Simulation summary

Calculations on Zr(SeO3)2 (zirconium selenite) (R-3) with r2SCAN+rVV10 yield a bulk elastic modulus of 18 GPa.

With r2SCAN meta-GGA, we obtain for Be3CoSe4 (P-43m) (temperature: 300) (remark: without scattering by spins) a phonon thermal conductivity κ_ph in the direction where it is highest, from the Boltzmann equation with r2SCAN at room temperature of 39.10 W/(m K), an average LTC at room temperature excluding isotope scattering, from r2SCAN Boltzmann transport calculations of 46.46 W/(m K), an a-axis lattice thermal conductivity at room temperature (r2SCAN, phonon BTE) of 39.10 W/(m K), a lattice thermal conductivity along the b axis at room temperature (BTE, r2SCAN) of 39.10 W/(m K) and a c-axis lattice thermal conductivity at room temperature from the Boltzmann transport equation with r2SCAN of 39.10 W/(m K).

With r2SCAN meta-GGA, we obtain for ScTi2VB8 (Fmmm) an E_form of -1.0 eV per atom.

Calculations on ordered Cd0.75Zn0.25Te (I-42m) with HSE06+D3 yield an E_form of -0.5 eV per atom.

With r2SCAN meta-GGA, we obtain for ErWB4 (P6/mmm) (remark: without scattering by electrons; metallic, and in good metals electrons carry most of the heat; the lattice part leaves out scattering by electrons, so may be too high) an a-axis lattice thermal conductivity at room temperature (r2SCAN, phonon BTE) of 50.92 W/(m K), a lattice thermal conductivity along the b axis at room temperature (BTE, r2SCAN) of 50.92 W/(m K), a c-axis lattice thermal conductivity at room temperature from the Boltzmann transport equation with r2SCAN of 23.93 W/(m K), an average LTC at room temperature excluding isotope scattering, from r2SCAN Boltzmann transport calculations of 50.90 W/(m K) and a phonon thermal conductivity κ_ph in the direction where it is highest, from the Boltzmann equation with r2SCAN at room temperature of 50.92 W/(m K).

Calculations on FeAlTiO5 (Cmc2_1) with r2SCAN+U yield an E_form of -2.8 eV per atom.

With r2SCAN+rVV10, we obtain for CsDyS2 (R-3m) a bulk elastic modulus of 48 GPa.

Calculations on Ca3YO4 (Pm-3m) with r2SCAN meta-GGA yield a volume per atom of 14 Å³ per atom.

Calculations on CdIn2SnN4 (Pmn2_1) with r2SCAN+rVV10 yield a ρ of 6.94 g cm⁻³, a signed distance to the hull of all other phases (positive above) of 35 meV per atom and an E_coh per atom of 3.71 eV per atom.

With r2SCAN meta-GGA, we obtain for a (101)-oriented surface of Sc2MgIr2Sb2 (I-42d) a surface energy of 1.2 J/m2.

With r2SCAN meta-GGA, we obtain for TlAgBi2SnSe5 (R3m) (carriers: holes, per-atom: 0.05) a r2SCAN T_c for p-type doping of 0.05 holes per atom of 12.8 K, a superconducting critical temperature T_c at a hole doping of 0.05 per atom (anisotropic theory, r2SCAN) of 13.3 K, an EPC constant λ at a p-type doping level of 0.05 holes/atom (r2SCAN) of 1.69 and a logarithmic average phonon frequency ω_log at 0.05 holes per atom in r2SCAN of 7.6 meV.

With r2SCAN meta-GGA, we obtain for GaAlO3 (Pna2_1) an electronic part of the relative permittivity (ε_el) of 3.42, a lowest zone-center optical phonon frequency of 89 cm-1, a maximum zone-center phonon frequency with LO-TO splitting of 855 cm-1 and a mean wavenumber of the polar vibrational modes of 275 cm-1.